Calculated properties

Cs4TlI4Cl (I4, no. 79) / r2SCAN+SOC / calculated energy gap 3.68 eV
BeMg3Te4 (I-42m, no. 121) / evGW0@r2SCAN / calculated energy gap 3.75 eV
ZrS2Br2 (C2/m, no. 12), (001) plane strained biaxially by +2% / HSE06+D3 / calculated energy gap 2.36 eV
Hg2Zn3Se2Te3 (R3m) / M06-SX / calculated energy gap 0.38 eV